LaScCu₄ (space group P6/mmm), (101̄2) face; r2SCAN meta-GGA; surface formation energy: 1.19 J/m^2